- SbTaO4 (Cmc21, no. 36): BEEF-vdW conduction-band effective mass 0.83 mₑ
- C6H6N2O4S (Cc), +1.5% shear strain between [001] and [010]: rVV10 (remark: doubtful: the cell isn't fully relaxed) conduction-band effective mass 5.95 mₑ
- ScCa2TaO6 (Fm-3m), on the lattice of ScPb2TaO6: r2SCAN conduction-band effective mass 0.59 mₑ
- C2H12Ga2N2 (P21/c), at 1 GPa: r2SCAN+D4 conduction-band effective mass 1.54 mₑ
- Li5PSe (P4/mmm): HSE06 conduction-band effective mass 0.44 mₑ
- Mg2Si2SbPAs2 (C2, no. 5): r2SCAN conduction-band effective mass 0.29 mₑ
- calcite-type MnCO3, uniaxial strain ∥ [0001]: -2%: LDA conduction-band effective mass 1.50 mₑ
- Pb2Se3 (C2/c, no. 15), lattice parameters set to Pb2Te3 values: PBEsol conduction-band effective mass 0.19 mₑ
- YAlCl6 (C2, no. 5): vdW-DF-C09 (remark: doubtful) conduction-band effective mass 1.67 mₑ
- wurtzite CdSe (P63mc), +1.2% uniaxial strain along [1-100]: PBEsol conduction-band effective mass 0.05 mₑ; vs experiment: unstrained CdSe (P63mc): electron mass 0.13 m_e (mean value)
- high tridymite (SiO2), [11-20], [0001] shear strain component = +0.75%: mTASK conduction-band effective mass 0.58 mₑ; vs experiment: SiO2 (amorphous): electron mass 0.5 m_e (film, tunnelling effective mass, thermally grown thin oxide, Fowler-Nordheim tunnelling)
- GeH3Br (Cmc21, no. 36): PBEsol+D3(BJ) conduction-band effective mass 0.39 mₑ